HSEsol run on WMoSi2 [P4mm], (110) surface, 6.7 Å film (remark: doubtful) finished: electronic density of states near the Fermi level (within about 0.2 eV) = 0.423 states/eV per atom
DFT-HSE06 run on Co3PtPd2, (100) slab, about 11 Å thick (on the ordered crystal's own axes) finished: electronic density of states near the Fermi level (within about 0.2 eV) = 0.371 states/eV per atom, spin polarisation near the Fermi level = -34.73 %, maximum site-projected spin moment = 2.328 Bohr magnetons
DFT (LDA) run on Ti2GaC MAX phase, (10-10) face, 13.2 Å film finished: electronic density of states near the Fermi level (within about 0.2 eV) = 0.560 states/eV per atom
DFT-HSE06 run on Sr4S3 [R-3m, No. 166], (10-11) face, 3.6 Å film finished: electronic density of states near the Fermi level (within about 0.2 eV) = 0.342 states/eV per atom
DFT-HSE06 run on SrIn2Bi, (100) slab, about 10 Å thick (on the ordered crystal's own axes), with Al for the outermost In finished: electronic density of states near the Fermi level (within about 0.2 eV) = 0.372 states/eV per atom
GAM run on U2Co2Al [P4/mbm, No. 127], (1 0 0) face, 3.5 Å film (remark: doubtful) finished: electronic density of states near the Fermi level (within about 0.2 eV) = 2.081 states/eV per atom, spin polarisation near the Fermi level = 57.35 %, maximum site-projected spin moment = 2.645 Bohr magnetons
vdW-DF-cx run on VPd5 [Cmmm], (010) surface, 22.8 Å film finished: electronic density of states near the Fermi level (within about 0.2 eV) = 1.001 states/eV per atom, spin polarisation near the Fermi level = 42.21 %, maximum site-projected spin moment = 0.953 Bohr magnetons
DFT-PBEsol run on Au3In3Sn2 [Pmm2], (110) surface, 9.5 Å film finished: electronic density of states near the Fermi level (within about 0.2 eV) = 0.391 states/eV per atom
v2-sregTM run on HfZr2N [Immm, No. 71], (0 1 0) face, 4.4 Å film finished: electronic density of states near the Fermi level (within about 0.2 eV) = 0.625 states/eV per atom
r2SCAN+rVV10 run on ScPtNiSn [F-43m], (110) surface, 4.5 Å film finished: electronic density of states near the Fermi level (within about 0.2 eV) = 0.707 states/eV per atom
DFT-HSE06 run on La5CS4 [I4/m], (110) surface, 6.4 Å film finished: electronic density of states near the Fermi level (within about 0.2 eV) = 0.411 states/eV per atom
DFT-r2SCAN run on Pt5Ni7 [C2/m, No. 12], (0 0 1) face, 11.0 Å film finished: electronic density of states near the Fermi level (within about 0.2 eV) = 0.938 states/eV per atom, spin polarisation near the Fermi level = -60.74 %, maximum site-projected spin moment = 1.079 Bohr magnetons
HISS run on YCo2Si2 [I4/mmm, No. 139] finished: electronic density of states near the Fermi level (within about 0.2 eV) = 0.201 states/eV per atom
DFT-r2SCAN run on Pd7In [I4/mmm, No. 139], (1 0 0) face, 7.8 Å film finished: electronic density of states near the Fermi level (within about 0.2 eV) = 1.209 states/eV per atom
DFT-HSE06 run on InSnBi, (100) slab, about 9 Å thick, with Tl for the outermost In finished: electronic density of states near the Fermi level (within about 0.2 eV) = 0.474 states/eV per atom
DFT-r2SCAN run on Y2NiSi2, (001) slab, about 9 Å thick (on the ordered crystal's own axes) finished: electronic density of states near the Fermi level (within about 0.2 eV) = 0.426 states/eV per atom